- Mo3Al (Pm-3n), dissolved Ni, rich limits set by the pure elements or spontaneous vacancies, ignoring other compounds: r2SCAN meta-GGA (remark: this method missed its lab check; this route is in doubt) equilibrium activation energy for diffusion by the Mo vacancy mechanism, relative to its most stable site (Mo-rich limit) 6.74 eV, Al-rich equilibrium activation enthalpy of diffusion via V_Mo, with its most stable site as the zero of energy 5.43 eV